Simulation summary

Q: What does PBEsol give for Heusler FeCo2Si?
A: The λtr (minority spin) is 0.90.

Q: What does PBEsol give for Al2Ga2Eu [I4/mmm]?
A: The λtr (minority spin) is 0.37.